First-principles data

[r2SCAN+rVV10 with HSE06 band edges] TiSi2 (001) [Cmcm] on a NaBr (100) [Fm-3m] substrate (remark: this method failed a lab check: a barrier's change between two metals on one substrate): Schottky barrier Φ_n = 2.24 eV, Schottky barrier Φ_p = 3.10 eV
[r2SCAN+rVV10 with HSE06 band edges] Nb2CS2/monolayer GaS junction (remark: this method failed a lab check: a barrier's change between two contacts, against spectra): Schottky barrier Φ_n = 1.97 eV, Schottky barrier Φ_p = 1.31 eV
[r2SCAN+rVV10 with HSE06 band edges] YSb (100) [Fm-3m] on a PrOCl (001) [P4/nmm] substrate (remark: this method failed a lab check: a barrier's change between two metals on one substrate; 4f levels left out): Schottky barrier Φ_n = 1.41 eV, Schottky barrier Φ_p = 4.48 eV
[r2SCAN+rVV10 with HSE06 band edges] Cu (110) [Fm-3m] on a SiO2 (01-11) [P3221] substrate (remark: this method failed a lab check: a barrier's change between two metals on one substrate): Schottky barrier Φ_n = 3.49 eV, Schottky barrier Φ_p = 4.38 eV; vs measured: Cu on SiO2 (amorphous): Schottky barrier for electrons = 3.8 eV (film, relative to Al barrier set at 3.2 eV, MOS flat-band voltage)
[r2SCAN+rVV10 with HSE06 band edges] RuO2 (110) [P42/mnm] on a PbTiO3 (100) [P4mm] substrate (remark: this method failed a lab check: a barrier's change between two metals on one substrate): Schottky barrier Φ_n = 1.58 eV, Schottky barrier Φ_p = 1.28 eV
[r2SCAN with hybrid band edges] amorphous HfSiO4 on GaN (remark: a learned potential made the glass; this method failed a lab check: barrier for electrons): ΔE_c (HfSiO4 relative to GaN) = 2.92 eV
[r2SCAN+rVV10 with HSE06 band edges] monolayer WSi2N4 on TiS2 (remark: this method failed a lab check: a barrier's change between two contacts, against spectra): Schottky barrier Φ_n = 2.35 eV, Schottky barrier Φ_p = 0.347 eV
[r2SCAN with HSE06 band edges] Si (001)–Lu3Si5 interface: Schottky barrier Φ_n = 0.0483 eV, Schottky barrier Φ_p = 1.07 eV
[r2SCAN+rVV10 with HSE06 band edges] Au (100) [Fm-3m] on a MgSb2O6 (100) [P42/mnm] substrate (remark: this method failed a lab check: a barrier's change between two metals on one substrate): Schottky barrier Φ_n = 0.264 eV, Schottky barrier Φ_p = 3.01 eV
[r2SCAN+rVV10 with HSE06 band edges] HfTe2/monolayer WSe2 junction (remark: this method failed a lab check: a barrier's change between two contacts, against spectra): Schottky barrier Φ_n = 1.34 eV, Schottky barrier Φ_p = 0.413 eV
[r2SCAN+rVV10 with HSE06 band edges] HfC (100) [Fm-3m] on an AlGaN2 (010) [Pmc21] [wurtzite (10-10)] substrate (remark: this method failed a lab check: a barrier's change between two metals on one substrate): Schottky barrier Φ_n = 2.25 eV, Schottky barrier Φ_p = 2.14 eV
[r2SCAN+rVV10 with HSE06 band edges] MoTe2 (001) [P21/m] on a CdS (10-10) [P63mc] substrate (remark: this method failed a lab check: a barrier's change between two metals on one substrate): Schottky barrier Φ_n = 0.492 eV, Schottky barrier Φ_p = 1.70 eV; vs measured: the interface of MoTe2 with CdS: valence band offset = 0.9 eV (MoTe2's edge is the higher, CdS(0001) film on MoTe2(0001), photoemission)
[r2SCAN+rVV10 with HSE06 band edges] Ni3Se2 (10-11) [R32] on a Ba3V2O8 (0001) [R-3m] substrate (remark: this method failed a lab check: a barrier's change between two metals on one substrate): Schottky barrier Φ_n = 3.84 eV, Schottky barrier Φ_p = 1.50 eV
[r2SCAN+rVV10 with HSE06 band edges] LaNi2 (111) [Fd-3m] on an AlN (10-10) [P63mc] substrate, lattice match 2 (remark: this method failed a lab check: a barrier's change between two metals on one substrate): Schottky barrier Φ_n = 2.86 eV, Schottky barrier Φ_p = 2.79 eV
[r2SCAN+rVV10 with HSE06 band edges] YZn (110) [Pm-3m] on a CaO (100) [Fm-3m] substrate (remark: this method failed a lab check: a barrier's change between two metals on one substrate): Schottky barrier Φ_n = 0.971 eV, Schottky barrier Φ_p = 4.34 eV
[r2SCAN+rVV10 with HSE06 band edges] P63/mmc Ti2GaC(0001) on R-3c InF3(0001) (remark: this method failed a lab check: a barrier's change between two metals on one substrate): Schottky barrier Φ_n = 1.03 eV, Schottky barrier Φ_p = 5.40 eV
[r2SCAN+rVV10 with HSE06 band edges] film of W (110) on zircon-structured ZrSiO4 (100): Schottky barrier Φ_n = 1.92 eV
[r2SCAN+rVV10 with HSE06 band edges] Co2FeSi (111) [Fm-3m] on a CdCl2 (0001) [R-3m] substrate (remark: this method failed a lab check: a barrier's change between two metals on one substrate): Schottky barrier Φ_n = 0.0672 eV, Schottky barrier Φ_p = 4.79 eV
[r2SCAN+rVV10 with HSE06 band edges] Ag3Sn (100) [Pmmn] on a Cu2O (111) [Pn-3m] substrate (remark: this method failed a lab check: a barrier's change between two metals on one substrate): Schottky barrier Φ_n = 0.837 eV, Schottky barrier Φ_p = 1.11 eV
[r2SCAN with HSE06 band edges] BeTe (001)–Dy interface (remark: this method failed a lab check: a barrier's change between two contacts on one III–V crystal; this method failed a lab check: a barrier's change between two nitrides or other such compounds on Si or Ge; 4f levels left out): Schottky barrier Φ_n = 0.854 eV, Schottky barrier Φ_p = 1.55 eV
[r2SCAN+rVV10 with HSE06 band edges] P4/mmm TaRu(111) on P63mc AlN(10-10), fit 2 (remark: this method failed a lab check: a barrier's change between two metals on one substrate): Schottky barrier Φ_n = 2.39 eV, Schottky barrier Φ_p = 3.26 eV
[r2SCAN+rVV10 with HSE06 band edges] Na (100) [Im-3m] on a KZnF3 (100) [Pm-3m] substrate (remark: this method failed a lab check: a barrier's change between two metals on one substrate): Schottky barrier Φ_n = 1.21 eV, Schottky barrier Φ_p = 5.16 eV
[r2SCAN with HSE06 band edges] CdSe (000-1)–ErAs interface (remark: this method failed a lab check: a barrier's change between two contacts on one III–V crystal; this method failed a lab check: a barrier's change between two nitrides or other such compounds on Si or Ge; 4f levels left out): Schottky barrier Φ_n = -0.191 eV, Schottky barrier Φ_p = 1.61 eV
[r2SCAN with HSE06 band edges] InP (110)–NbSi2 interface (remark: this method failed a lab check: a barrier's change between two contacts on one III–V crystal; this method failed a lab check: a barrier's change between two nitrides or other such compounds on Si or Ge): Schottky barrier Φ_n = 0.412 eV, Schottky barrier Φ_p = 0.924 eV